r2SCAN+D3(BJ) predicts that Ag2BC11F10 [Cm] (close pair) has a shortest B–B distance of 1.726 angstrom.

r²SCAN predicts that Ba4BO7 [P1] (intermediate pair configuration) has a shortest B–B distance of 3.404 angstrom.